| crystal | space group | case | functional | remark | result |
|---|---|---|---|---|---|
| 1T-PdSe₂ | - | - | BEEF-vdW | - | density of states within about 0.2 eV of the Fermi level 0.408 states/eV per atom; mean Fermi velocity 5.410 10⁵ m/s |
| In1 Np2 Pt2 (100) | P4/mbm | 7.6 Å film | PBEsol | not the ground state | density of states within about 0.2 eV of the Fermi level 3.006 states/eV per atom; spin polarisation near the Fermi level 82.34 %; largest spin moment on one atom 3.710 μB |
| Pd1 Se2 Sn1 (112̄0) | R3̄m | 3.9 Å film | SCAN+rVV10 | - | density of states within about 0.2 eV of the Fermi level 0.430 states/eV per atom |
| Pd4AuIn | C2/m | (100) surface, 4.2 Å film | MGGAC | - | density of states within about 0.2 eV of the Fermi level 0.700 states/eV per atom |